zinc-blende silicon carbide, complex formed by boron replacing carbon and nitrogen replacing carbon (B(C)–N(C)), in its lowest form at each charge / HSE06 (remark: not checked against measurements) / min eig(Pij), elastic dipole tensor, q = +1, EF − E_VBM = 0 (positive for expansion) -3.3 eV / elastic dipole tensor, middle principal component, q = +1, EF at VBM, positive if the defect expands the lattice 5.6 eV / largest principal value of the elastic dipole tensor in charge state +1 with the Fermi level at the VBM (positive for lattice expansion) 5.9 eV